First-principles data

Q: What does DFT (PBEsol) give for ScInAl2N4 (C2/m) ((100) in-plane biaxial strain of +0.8%)?
A: The E_strained − E_unstrained is 1.976 meV atom⁻¹ and the mean in-plane normal stress in the tension-positive convention is 4.101 GPa.

Q: What does PET-MAD-S 1.6 (machine-learned potential) give for Mg4LaY (F-43m) ((110) in-plane biaxial strain of -4.5%)?
A: The E_strained − E_unstrained is 28.19 meV atom⁻¹ and the mean in-plane normal stress in the tension-positive convention is -3.812 GPa.